First-principles data

HSEsol gives a Ga-on-Hg substitution (GaHg) in GeHgTe [P3m1, No. 156] (Ga doping level: 16.7%) a N(E) within ~0.4 eV of E$_F$ of 0.277 states/eV per atom.